Computed values

An In atom (bonded to 6 O; 3.56 Å from the defect) at an O vacancy holding two H (charge +2; as one H on metal and a hydroxyl; the missing O was bonded to 3 In; nearest metals In at 2.0 Å, In at 2.1 Å, In at 2.3 Å, Zn at 3.4 Å and In at 3.6 Å) in amorphous In-Zn-O with In:Zn = 5:1 was studied in LAK on r2SCAN geometries (remark: such values missed their lab check, which had only other elements; a learned potential made the glass), where its ¹¹⁵In NQCC (C_Q) equals -280 MHz.
An In atom (with a share of the trapped electrons; neighbours O at 2.12 and 2.22 Å; nearest metal Ga at 3.09 Å; 2.48 Å from the defect) at an O vacancy holding one H (charge -1; as H on metal; the missing O was bonded to 2 In and 1 Ga; nearest metals Ga at 1.9 Å, In at 2.3 Å, In at 2.5 Å, In at 3.6 Å and Ga at 3.7 Å) in amorphous In-Ga-O with In:Ga = 1:1 was studied in LAK on r2SCAN geometries (remark: such values missed their lab check, which had only other elements; a learned potential made the glass; it may ionize in a larger cell; metals trap two of the electrons, and in HSE06 such forms are almost never as stable as charge +1; the sign means little, as η is near 1), where its ¹¹⁵In NQCC (C_Q) equals 360 MHz and its electric field gradient asymmetry parameter equals 0.90.